Within GGA-PBEsol, a ruthenium atom occupying an iridium lattice site (Ru_{Ir}) in IrCo3GeSi3 (R3) (1 in 4) is found to have an a-axis length of 6.377 Å, a unit-cell edge length c of 7.907 Å, an avg. dopant–NN distance (13 neighbors) of 2.603 Å and a relative change in volume per atom of -0.161 %.

TiWCu2 (P4mm) was studied in PET-MAD-S 1.6 (machine-learned potential), where its E_mix (ref. TiCu and WCu, both P4/nmm) equals 41.80 meV/atom.

Within GGA-PBEsol, Ti4C3N (Pm-3m) is found to have a longitudinal acoustic velocity (polycrystalline average) of 10.38 km s⁻¹, a transverse elastic wave velocity in the polycrystal of 6.351 km s⁻¹ and an elastic Debye temperature θ_D of 978.1 K.

Within r²SCAN, the WMoN(100) surface (I-4m2) (6.3 Å film) is found to have an average nearest-neighbor distance of 2.090 Å, a film thickness (nucleus to nucleus) of 4.684 Å and a minimum distance between any two atoms of 2.020 Å.